Calculated properties

Crystal; Symmetry; Method; Result
Ga2AlP3; Cmc2_1; r2SCAN; cell volume per atom 20.4 Å^3/atom
RbLiBi2O6; R3; r2SCAN; theoretical energy gap 2.04 eV